| Crystal | Space group | System | Method | Result |
|---|---|---|---|---|
| LuScIn4S8 (lutetium scandium indium sulfide) | C2/m | - | r2SCAN | lowest zone-center optical phonon frequency (negative if imaginary) 50.11 cm^-1 |
| W-Pd compound WPd3 | I4/mmm | at p = 5 GPa | SG4 | lowest zone-center optical phonon frequency (negative if imaginary) 134.9 cm^-1 |
| NaGaGeSeS3 | P1 | - | PBEsol | lowest zone-center optical phonon frequency (negative if imaginary) 62.66 cm^-1; average electronic part of the relative permittivity 5.283; mean long-wavelength refractive index 2.298 |
| InAl4PAs4 | R3m | +2% (0001) biaxial strain | r2SCAN | lowest zone-center optical phonon frequency (negative if imaginary) 45.33 cm^-1; mean κ_lat (T = 300 K) 24.39 W/(m·K); κ_lat ⊥ c at 300 K 31.59 W/(m·K); average κ_L at 300 K (isotopically pure) 24.41 W/(m·K) |
| Ba-Pt-Al compound BaPt4Al | F-43m | - | PET-OMat-S (machine-learned potential) | lowest zone-center optical phonon frequency (negative if imaginary) -59.67 cm^-1 |
| Ni-Ag-Au-In compound Ni3AgAu2In6 | R-3 | +4.5% (0001) biaxial strain | PET-MAD-S 1.6 (machine-learned potential) | lowest zone-center optical phonon frequency (negative if imaginary) 44.49 cm^-1 |
| MoPt2-type WPt2 | - | +2% (001) biaxial strain | HSE12 | lowest zone-center optical phonon frequency (negative if imaginary) 102.3 cm^-1 |
| ScSeF | C2/m | +0.75% (001) biaxial strain | rVV10 | lowest zone-center optical phonon frequency (negative if imaginary) 85.08 cm^-1 |
| Mg2SeTe | I-42d | -1.5% biaxial strain in the (100) plane | r2SCAN | lowest zone-center optical phonon frequency (negative if imaginary) 67.23 cm^-1; mean κ_lat (T = 300 K) 10.60 W/(m·K); κ_lat ⊥ c at 300 K 10.76 W/(m·K); c-axis phonon thermal conductivity κ_ph at T = 300 K 10.29 W/(m·K); average κ_L at 300 K (isotopically pure) 11.11 W/(m·K) |
| HfPt2In | P4/mmm | - | HSE06 | lowest zone-center optical phonon frequency (negative if imaginary) 59.02 cm^-1 |
| Nb-V-Au compound Nb2VAu2 | I4/mmm | - | PBEsol | lowest zone-center optical phonon frequency (negative if imaginary) 92.27 cm^-1; phonon-limited basal-plane resistivity at 300 K 32.07 uOhm cm; e-ph resistivity at 300 K (I ∥ c) 51.97 uOhm cm; electron-phonon interaction constant lambda 0.592; electron mean free path λ (300 K) 3.464 nm |
| CdSnSiO5 | C2/c | [001] axis strained uniaxially by -1.6% | r2SCAN | lowest zone-center optical phonon frequency (negative if imaginary) 21.32 cm^-1; average electronic part of the relative permittivity 3.492; mean long-wavelength refractive index 1.869 |
| Y2O2ClBr | P4mm | - | SOGGA | lowest zone-center optical phonon frequency (negative if imaginary) 87.81 cm^-1; average electronic part of the relative permittivity 4.539; mean long-wavelength refractive index 2.130; refractive index difference n_e − n_o -0.085 |
| Cs4H3F | I4/mmm | - | PBEsol | lowest zone-center optical phonon frequency (negative if imaginary) 35.56 cm^-1 |
| Cd2Sn2S3Se | R3m | - | r2SCAN | lowest zone-center optical phonon frequency (negative if imaginary) 41.20 cm^-1 |
| YAg2Si2 | I4/mmm | - | r2SCAN | lowest zone-center optical phonon frequency (negative if imaginary) 89.64 cm^-1 |